Calculated properties

Compound, Case, Theory, Remark, Core-level Ga 2p binding-energy shift (relative to its element's mean in the defect-free film) [eV]
amorphous InGaZnO4 (cooled at 270 K/ps), "Ga atom (neighbours O at 1.85, 1.87, 1.96 and 2.06 Å; H at 1.67 Å; nearest metal Zn at 2.82 Å; 1.67 Å from the defect) at interstitial H (charge -1; as H on metal; nearest metals Ga at 1.7 Å, Ga at 1.8 Å, Ga at 2.5 Å, In at 2.8 Å and Ga at 3.2 Å)", LAK ΔSCF on r2SCAN geometries, "not checked against measurements; a learned potential made the glass; usually not the lowest form at this charge; includes a lasting rearrangement of the glass; without the cell's charged background, about 0.2 eV higher per unit of positive charge", -0.63